DFT results

According to rev-vdW-DF2, the Sb_Si defect 4.9 Å beneath the Ni/Si-terminated (111) surface of NiSi (c > a > b cell setting) (remark: this method missed its lab check on pure metals) has a substitution energy (Sb taken from gaseous SbH3 minus 3/2 H2, Si returned to solid Si) of -0.02 eV.